| compound | case | method | remark | change in ionization potential relative to the bare film (from the bulk VBM, averaged over both surfaces) [eV] |
|---|---|---|---|---|
| Pbcn Hf₀.₅Zr₀.₅O₂ (111) slab in vacuum (5 cation layers) | indices based on a 4.9 × 5.7 × 5.2 Å unit cell, alternating Hf/Zr layers, 2 NH substituted for O per 48 Å² on each side | r2SCAN+rVV10 | not checked against measurements; the bare film is only metastable; it may have no barrier to the lower form; sensitive to the arrangement of H; only metastable | -0.67 |